Computed values

DD-r2SCAN predicts that B on C's site in 3C-SiC (F-43m) (in its lowest form at each charge) (remark: not checked against measurements) has an Ω_rel at q = 0 of 4.9 Å³, a slope of the defect formation energy versus biaxial strain in the (001) plane (tensile positive) for charge state 0 of -97 meV/%, a strain sensitivity of the defect formation energy under [110] uniaxial tensile stress, signed minimum over orientations (q = 0) of -76 meV/% and a maximum ∂E_form/∂ε over orientations, uniaxial tension along [110] with lateral relaxation, charge state 0 of -27 meV/%.
GGA-PBEsol gives zinc blende AlN with Zn on 4.17% of the cation sites and Si on 4.17% of the cation sites (stress-free, one quasi-random Al44Zn2Si2N48 cell) (remark: not checked against measurements) a ΔE vs. wurtzite (B4) of 45.9 meV per formula unit.
ωB97M-V/SMD//B3LYP-D4 predicts that OH⁻-mediated Si–N bond scission in the SiCN model cluster Si(CH₃)₂(NH₂)-NHSiH₃ in water (microsolvated by 3 extra waters, 1 mol/L etchant, associative route) (remark: this method missed its lab check) has an electronic energy ΔE of the prereaction complex referenced to the free reactants of -38.6 kJ mol⁻¹, a relative electronic energy of TS1 (Si–O bond forming, separated reactants = 0) of -8.4 kJ mol⁻¹, a ΔE_elec of the intermediate (adduct) vs. separated reactants of -18.7 kJ mol⁻¹, a ΔE(TS2, Si–N cleavage + H transfer) vs. separated reactants of 7.6 kJ mol⁻¹ and an electronic energy of the product complex relative to the isolated reactants of -86.8 kJ mol⁻¹.
HSE gives a Co_Al center in ScAl₇N₈ (Cm) (ordered-alloy cell, site 2a, N coordination number 4, mean distance to these N atoms 1.91 Å, with elemental reference states as the atomic chemical potentials) (remark: a hybrid suits this metal reservoir poorly; not checked against measurements) a formation energy with the Fermi level at midgap of 3.14 eV, a lowest-formation-energy charge state at midgap of -1 e, an energy of formation for net charge +1 with the electron chemical potential at the VBM of 3.14 eV, an energy of formation for net charge 0 with the electron chemical potential at the VBM of 3.75 eV, an energy of formation for net charge -1 with the electron chemical potential at the VBM of 5.83 eV and an energy of formation for net charge -2 with the electron chemical potential at the VBM of 10.85 eV.